Simulation summary

Bi3O3S in R-3, rhombohedral; r²SCAN+rVV10; net magnetization: 0.00 μB per atom
HfNI in R-3m; r²SCAN+rVV10; net magnetization: 0.00 μB per atom
Ta4NiB in P4/nbm, tetragonal; DFT-r2SCAN; net magnetization: 0.00 μB per atom
Ag2ZnGeTe3S in Cm, monoclinic; r²SCAN+rVV10; net magnetization: 0.00 μB per atom